Ti (P63/mmc), free-standing 0.47 nm diameter [2-1-10] nanowire, 3 atoms per repeat, 300 K, current along the wire / RPBE on rescaled r²SCAN geometries (remark: not checked against measurements) / ballistic conductance: 2.56 G₀ / ballistic conductance per cross-sectional area: 1.10 ×10¹⁵ S/m² / ratio to the bulk's ballistic conductance per area: 1.77 / ratio to the bulk's conductivity (at the same constant relaxation time): 2.14 / share of the ballistic conductance in the majority spin channel: 78 %
the reaction HfCpNCl* → HfNCl* + (Cp)* on Hf/N-terminated HfN(100) / RPBE//rev-vdW-DF2 (remark: the saddle has no imaginary mode on a rigid slab; close to its periodic image, so may depend on the cell's size; the barrier may be too low, as DFT didn't follow the whole path; DFT didn't follow the whole path) / activation barrier from the adsorbed reactant: 1.66 eV
(01-12) facet of InF3, reaction In(PEt3)* + 3 F* → In vacancy + InF3(PEt3)(g) at a top In atom (originally bonded to 6 F), A = 1.17 nm² per surface cell / r²SCAN+rVV10 (remark: not checked against measurements) / desorption energy of the etch product: 4.83 eV
H-decorated V_O near the interface of HfO2/SiO2/Si(001), model 2, a-SiO2, 1.0 Å from interface 1 = upper Si(001) surface in contact with SiO2 / HSE (remark: one site in one model; this method missed its lab check) / transition level above valence band of Si (+1/0): 0.44 eV
reaction Si2Cl6* → 2 SiCl3* on Si-terminated C54-TiSi2(111) precovered with 8.8 Si per nm², lateral cell area: 1.36 nm² / RPBE//rev-vdW-DF2 (remark: not checked against measurements) / reaction energy (each species adsorbed separately): -0.96 eV
a free-standing (011) film of 6 cation layers cut from polar orthorhombic (Pca21) ZrO2, polar axis c, with 3 H2O taken up on each face and 1 × (H⁺ taken off on the positive face and H⁺ added on the negative face) per 38 Å² cell / HSE06 on r²SCAN+rVV10 geometries (remark: not checked against measurements; some molecules are loosely bound and turn easily; sensitive to the arrangement of H) / vacuum level at the polarization's positive face minus that at its negative face: -0.73 eV
TiN(111):O (full layer at next-N sites) with H on 1 in 3 O, band of the symmetric Ti-O stretch of O bonded to three Ti (the lower in wavenumber of 2 such; 7 modes per cell), A_cell = 0.9 nm² / rev-vdW-DF2 (remark: not checked against measurements; an idealized termination) / infrared intensity (per cell, field normal to the surface): 0.0 km/mol
reaction [Mg(C2O4)(H2O)4](aq) ⇌ [Mg(C2O4)(OH)(H2O)3]⁻(aq) + H⁺(aq), ligand, in any protonation state: oxalate / LC-ωPBE-D3(BJ)/SMD//B3LYP-D4 with no outer waters and a literature proton hydration energy (remark: the same calculation in ωB97M-V/SMD missed its lab check; the method's mean absolute error on like measurements is 4.1 log units) / pKa at 25 °C: 16.6
bixbyite indium(III) oxide, N_O–N_O pair, charge +2, spin 1, about C2 symmetry, nucleus: O with 4 In at 2.16 to 2.23 Å, 2.83 Å from the atom with the most spin, mean of 2 alike / HSE / isotropic ¹⁷O hyperfine coupling a: -6.44 MHz / axial ¹⁷O hyperfine coupling b (A∥ = a + 2b): -1.51 MHz / quadrupole coupling eQVzz/h of ¹⁷O: 1.09 MHz / field-gradient asymmetry η: 0.81 / net spin on the atom (in its Voronoi cell): 0.026 electrons / net s spin on the atom (in its PAW sphere): 0.002 electrons
InN(0001) with H background coverage around the reaction site, reaction SiH2Cl2(g) + NH2* → NH(SiH2Cl)* + HCl(g) (exchange with a surface group; the two bonds swap partners) at a surface In atom, 3/4 ML H, with an H-terminated In neighbour, 1.30 nm² supercell / r²SCAN+rVV10 (remark: not checked against measurements; a higher saddle may lie on the way; the saddle may be that of another motion; the surface rearranged as it relaxed) / activation barrier (from an intermediate): 2.03 eV / transition-state energy (relative to the separated reactants): -0.10 eV / reverse barrier (from an intermediate): 2.00 eV / overall barrier (largest rise from any state to a later one, desorption included): 2.16 eV
Cu (Fm-3m), randomly placed Ti atoms on Cu sites, 2.9 per 100 lattice sites / r²SCAN on PBEsol geometries / rough share of the projected density of states at the Fermi level (on Cu): 84 % / rough share of the projected density of states at the Fermi level (on Ti): 16 %
Ti(OiPr)4 adsorbed on hydroxylated rutile SnO2(110), with 4.7 terminal OH and 4.7 bridging OH per nm², coverage 0.58 per nm², reacted: TiC12H29O4 (with H from the surface, on O) / rev-vdW-DF2//r²SCAN+rVV10 (remark: not checked against measurements; depends on the slab's thickness; other products may be lower) / reactive adsorption energy from the gas (negative if exothermic): -1.49 eV